crystal & symmetry & system & method & energy of substitution [eV] \\
\hline
Pt3SrP & #12 & Ba_Sr defect, 1 in 6 & SevenNet-0 (machine-learned potential) & 0.25 \\